Simulation summary

[mBEEF] AlAu4Sc2Mg (R-3m, No. 166): near-Fermi-level density of states (DOS, window half-width ≈ 0.4 eV) = 0.428 states/eV per atom
[DFT (PBEsol)] Sc2ZrZn (P4/mmm), neutral Zr-on-Zn antisite, 32-atom cell: near-Fermi-level density of states (DOS, window half-width ≈ 0.4 eV) = 1.199 states/eV per atom
[AM05] Cu2TiHfGe4 (P4mm, No. 99), W_Ti, 1/4 substitution: near-Fermi-level density of states (DOS, window half-width ≈ 0.4 eV) = 0.314 states/eV per atom
[rMS-RPBEl] Ga4N2AsSb (P-4m2), neutral Ga-on-As antisite, 32-atom cell (remark: doubtful): near-Fermi-level density of states (DOS, window half-width ≈ 0.4 eV) = 0.227 states/eV per atom
[rev-vdW-DF2] NbMo8 (I4/mmm): near-Fermi-level density of states (DOS, window half-width ≈ 0.4 eV) = 0.626 states/eV per atom
[HSE06 hybrid DFT] ZnMnZr2 (P4/mmm, No. 123), Mn_Zn^{×}, 32-atom supercell: near-Fermi-level density of states (DOS, window half-width ≈ 0.4 eV) = 0.576 states/eV per atom
[r2SCAN meta-GGA] BaMo6Te8 (R-3), neutral C interstitial, 30-atom cell (remark: doubtful: the average over energy may be far from the value at the Fermi level itself, and can even change the other way): near-Fermi-level density of states (DOS, window half-width ≈ 0.4 eV) = 0.283 states/eV per atom
[DFT-LDA] Zr5Si2As (Fmmm, No. 69), V_As^{×}, 32-atom supercell: near-Fermi-level density of states (DOS, window half-width ≈ 0.4 eV) = 0.933 states/eV per atom